Simulation summary

compound  symmetry  functional  DOS near E_F (about ±0.2 eV) [states/eV per atom]
Y₄Sc₃  #139  r²SCAN  1.672